Zn2SnO4 (P4122) with Ga on 6.25% of the Zn sites (1.5×10²¹ cm⁻³), periodic array of neutral dopants, site beside 6 O, at the undoped r2SCAN lattice, site symmetry 2 by r2SCAN meta-GGA (remark: not checked against measurements; another form is close in energy, and other methods may prefer it) → average first-shell distance around gallium 2.019 Å, minimum nearest-neighbour distance of Ga 1.968 Å, length of the longest bond between gallium and its nearest neighbours 2.084 Å, shift of Ga away from its nominal lattice site 0.04 Å, mean bond distance between the atom to be replaced and its first neighbours in the perfect host crystal 2.123 Å, mean Δa/a0 (free cell) 0.177 %